Calculations on the (100) PbO2 surface (space group Pnma) (slab thickness = 16.3 Å) with HSE (remark: doubtful: this k-mesh is coarse for a metal) yield an E_vac − E_CBM of 7.3 eV.
Calculations on the (11-20) surface of Ba2CdZnO2S2 (space group P3m1) (4.1 Å film) with r2SCAN+rVV10 yield an E_vac − E_CBM of 1.7 eV.
Calculations on the (010) surface of CaPb4S5 (space group Immm) (8.8 Å film) with r²SCAN yield an E_vac − E_CBM of 3.1 eV.
With TASK, we obtain for the (100) TaMg2N3 surface (space group Cmc2_1) (slab thickness = 15.2 Å) an E_vac − E_CBM of 0.7 eV.
Calculations on a (001)-oriented slab of GaNiO3 (thickness ≈ 9 Å, indexed as {0001} in the underlying hexagonal cell) with SCAN+rVV10 yield an E_vac − E_CBM of 5.5 eV.
Calculations on the (100) EuLi2GeS4 surface (space group I-42m) (slab thickness = 9.7 Å) with r²SCAN yield an E_vac − E_CBM of 4.0 eV.
With GGA-PBEsol, we obtain for the (110) Hf3Ba2O8 surface (space group C2/m) (slab thickness = 5.7 Å) an E_vac − E_CBM of 1.7 eV.
With GGA-PBEsol, we obtain for the (11-20) TlLaSeTe surface (space group R3m) (slab thickness = 4.5 Å) an E_vac − E_CBM of 2.7 eV.
With HSEsol, we obtain for the (100) Zn3CdO4 surface (space group I-42m) (slab thickness = 4.7 Å) an E_vac − E_CBM of 5.8 eV.
With sX-LDA, we obtain for a sheet of PtS2 (space group P63mc) (2 layers) (remark: doubtful) an E_vac − E_CBM of 5.1 eV.
Calculations on the (001) MoCs2O2S2 surface (space group C2/c) (slab thickness = 13.1 Å) with HSE yield an E_vac − E_CBM of 2.7 eV.
With r2SCAN+D3(BJ)-ATM, we obtain for the (110) surface of CdHgTe2 (space group I-42d) (9.2 Å film) an E_vac − E_CBM of 4.0 eV.
With GGA-PBEsol, we obtain for the (100) AlInCu2Te4 surface (space group I-4) (slab thickness = 15.2 Å) an E_vac − E_CBM of 3.9 eV.
Calculations on the (010) SnGe4Si surface (space group Cm) (6.1 Å film with H-terminated surfaces) with HSE yield an E_vac − E_CBM of 3.0 eV.
With LAK, we obtain for the (10-10) Zn3Cd2MgS6 surface (space group P31m) (slab thickness = 17.6 Å) an E_vac − E_CBM of 3.6 eV.
Calculations on the (001) VIn2O5 surface (space group Cmcm) (slab thickness = 15.4 Å) with HSE yield an E_vac − E_CBM of 4.7 eV.
With HISS, we obtain for a sheet of InSb2S4F an E_vac − E_CBM of 3.8 eV.
With LDA, we obtain for the (10-10) InGeO3 surface (space group P-31m) (slab thickness = 9.2 Å) an E_vac − E_CBM of 4.8 eV.
With HSE, we obtain for the (100) Al2GaPAs2 surface (space group Immm) (slab thickness = 3.6 Å) (remark: doubtful: this k-mesh is coarse for a metal) an E_vac − E_CBM of 4.5 eV.
With r²SCAN, we obtain for the (110) Ag2CaTeSe4 surface (space group Imma) (slab thickness = 8.5 Å) an E_vac − E_CBM of 4.7 eV.
With r²SCAN, we obtain for the (11-20) surface of CsSrBr3 (space group R-3) (8.1 Å film) an E_vac − E_CBM of 1.9 eV.
Calculations on the (100) surface of Cs2ZnSnTe4 (space group I-42m) (18.0 Å film) with r2SCAN+SOC yield an E_vac − E_CBM of 3.9 eV.
Calculations on the (100) Pb2BaF5I surface (space group P4/nmm) (slab thickness = 12.0 Å) with GGA-PBEsol yield an E_vac − E_CBM of 3.5 eV.
Calculations on the (100) BiAgSF2 surface (space group Cmcm) (slab thickness = 5.7 Å) with r²SCAN yield an E_vac − E_CBM of 3.8 eV.
Calculations on the (11-20) Hg2Cd2MgTe5 surface (space group R3m) (slab thickness = 9.2 Å) with r²SCAN yield an E_vac − E_CBM of 4.0 eV.
Calculations on the (010) surface of SrHOBr (space group C2/m) (6.4 Å film) with HSE yield an E_vac − E_CBM of 1.5 eV.
With LDA, we obtain for a (110)-oriented slab of Ga2PAs (thickness ≈ 10 Å) an E_vac − E_CBM of 4.5 eV.
Calculations on a nanosheet of WO2Cl2 (space group Cc) (1-layer-thick film) with LDA yield an E_vac − E_CBM of 5.9 eV.
Calculations on a nanosheet of Mo2S3Te (space group C2/m) (3-layer-thick film) with r2SCAN+D3(BJ)-ATM (remark: doubtful) yield an E_vac − E_CBM of 3.8 eV.
Calculations on the (10-10) RhLiRb2Br6 surface (space group P-3m1) (slab thickness = 12.6 Å) with HSE12s+SOC yield an E_vac − E_CBM of 3.2 eV.
With r2SCAN+D3(BJ), we obtain for a nanosheet of Janus SnSSe (1-layer-thick film) (remark: doubtful) an E_vac − E_CBM of 5.3 eV.
Calculations on the (100) NbCs2SeCl5 surface (space group I4mm) (slab thickness = 10.9 Å) with r²SCAN yield an E_vac − E_CBM of 4.6 eV.